Compound; System; Functional; Remark; Shortest edge of the pseudocubic cell [Å]; Middle edge of the pseudocubic cell [Å]; Longest edge of the pseudocubic cell [Å]
monoclinic (P21/c) ZrO2 with Sc on 12.5% of the cation sites and compensating vacancies on 3.12% of the O sites; clamped to the polar phase's (001) plane at 0% biaxial strain, in its own lowest orientation, one quasi-random Zr28Sc4O62 cell; PBEsol; not checked against measurements; 5.053; 5.218; 5.300